Computed values

crystal	symmetry	system	method	remark	result
the gas-phase ion-pair formation e⁻ + Zn(CH2Ph)Cl → Zn(CH2Ph)⁺ + Cl⁻ + e⁻	-	-	ωB97M-V//ωB97X-D3(BJ)	not checked against measurements	thermochemical threshold energy at 0 K 7.80 eV
clean monoclinic ZrO₂(-111)	-	ordered monolayer of the thiol C8H18S (R-SH → RS* + H*, R = octyl, H* on a surface anion), 2.25 molecules per square nanometre, with 1 in the computational cell	optB88-vdW on rev-vdW-DF2 geometries	not checked against measurements	reaction energy per molecule (from the uncoated surface and the gas, negative if favourable) -2.36 eV
O vacancy holding two H in amorphous In-Ga-Zn oxide (In:Ga:Zn = 1:1:4)	-	site-averaged	HSE06 (relaxed in HSE06)	a learned potential made the glass; not checked against measurements	lowest single-hop barrier (charge 0, from two H on metals to one H on metal and a hydroxyl) 1.58 eV; lowest single-hop barrier (charge 0, H moves among the metals) 0.76 eV
cubic gallium phosphide	-	Zn_Ga-O_P associate, overall spin moment 1 μB when the defect charge is -1, 0 μB when it is -2	DD-r²SCAN + one-dimensional multiphonon theory with HSE06 coupling	one charge is never the lowest (negative U); the pair isn't bound at some charges; one vibration describes it poorly; depends on where the coupling is taken; such values missed their lab check badly, and real capture can be far faster	direct multiphonon capture cross-section at 300 K (electron capture at charge -1) 4.1e-15 cm²
CH₃C(CH₂)CH₂(ads) → CH₃C(CH)CH₂(ads) + H(ads) on the W(110) surface	-	-	rev-vdW-DF2	not checked against measurements	reaction energy (each species adsorbed separately) -0.49 eV
a-InGaZnO₄ at a low density of 5.53 g/cm³	-	O atom (bonded to 1 In and 2 Ga; 2.67 Å from the defect) at an O vacancy holding two H (charge 0; as two H on metals; the missing O was bonded to 2 In, 1 Ga and 1 Zn; nearest metals Ga at 1.7 Å, Zn at 2.1 Å, In at 2.5 Å, In at 2.8 Å and Ga at 2.9 Å)	HSE06 on r²SCAN geometries	such values missed their lab check; a learned potential made the glass	quadrupole coupling C_Q of ¹⁷O 5.86 MHz
splitting of CH₃C(CH₃)N* into CH₃C(CH₂)N* and H* on the Al₃Ta(110) facet	-	-	non-spin-polarized r²SCAN+rVV10//rev-vdW-DF2	the same calculation in rev-vdW-DF2 missed its lab check; these minima needn't be the lowest	forward barrier from the local minimum just before the transition state 1.177 eV; reverse barrier from the local minimum just after the transition state 0.411 eV
reaction Al(CH3)2(Cp)* → Al(CH3)(Cp)* + CH3* on Al-terminated θ-CuAl2(001)	-	-	harmonic transition-state theory on RPBE//rev-vdW-DF2	-	log10 of the reaction probability per collision from the gas (300 °C) -10.6
crystalline PdCl₂	Pnnm	etch reaction PdCl2(s) + TMEDA(g) → PdCl2(TMEDA)(g) (TMEDA = tetramethylethylenediamine)	RPBE//r²SCAN+rVV10	only r2SCAN+rVV10 has a lab check's verdict	overall reaction energy per atom removed -0.80 eV
C	Fd-3m	Cd on C's site	DD-RSH-CAM	-	emission width at 300 K (electron capture at charge 0) 0.25 eV
layered hexagonal GaN alloyed with Mg and Si (12.5% and 12.5% of the cation sublattice, respectively), flat layers imposed	-	cell and ions relaxed to zero stress, single Ga₃₆Mg₆Si₆N₄₈ SQS cell	DFT (PBEsol)	not checked against measurements	lattice constant a 3.322 Å; lattice constant c 4.555 Å
amorphous multicomponent oxide with In, Ga and Zn cations in a mole ratio of 1:1:2	-	In atom (bonded to 5 O; to 6 O without the defect; 3.69 Å from the defect) at interstitial H (charge -1; as a hydroxyl; nearest metals Zn at 2.5 Å, Zn at 2.6 Å, Ga at 2.9 Å, In at 3.4 Å and Ga at 3.5 Å)	LAK on r²SCAN geometries	such values missed their lab check, which had only other elements; a learned potential made the glass; metals trap two of the electrons, and in HSE06 such forms are almost never as stable as charge +1	quadrupole coupling C_Q of ¹¹⁵In -136 MHz